AgPdAuO4 (Imma)
functional: r²SCAN shifted to the HSE06 gap
refractive index at 589 nm (along a): 3.00
refractive index at 589 nm (along b): 3.50
refractive index at 589 nm (along c): 3.69